Simulation summary

r2SCAN run on calcium manganese nickel germanide CaMnNiGe₂ (#119) finished: mean Bader charge on calcium atoms = 1.39 e, mean Bader charge on manganese atoms = 0.53 e, mean Bader charge on nickel atoms = -0.32 e, mean Bader charge on germanium atoms = -0.80 e